Computed values

| Crystal | Case | Method | Remark | Result |
|---|---|---|---|---|
| InAs (F-43m) at a substitutional Ga doping level of 5.6×10²⁰ cm⁻³ (In-site dopant fraction x = 3.12%) | neutral dopant in a periodic supercell, lattice parameters fixed at undoped r2SCAN+rVV10 values, -43m site symmetry | r2SCAN | not checked against measurements | average Ga nearest-neighbor distance 2.492 Å; Ga displacement from the substitutional site 0.00 Å; avg. NN bond length of the replaced host atom (undoped) 2.634 Å |
| gaseous NiCl2(tmeda) | name: dichloro(tetramethylethylenediamine)nickel | binary-encounter-Bethe (BEB) theory on Hartree-Fock orbitals with an ωB97M-V threshold | not checked against measurements | total cross section for ionization by electron impact at 70 eV 27.7 Å²; total cross section for ionization by electron impact at 100 eV 27.4 Å²; total cross section for ionization by electron impact at 200 eV 22.4 Å²; total cross section for ionization by electron impact at 500 eV 13.5 Å²; total cross section for ionization by electron impact at 1000 eV 8.30 Å² |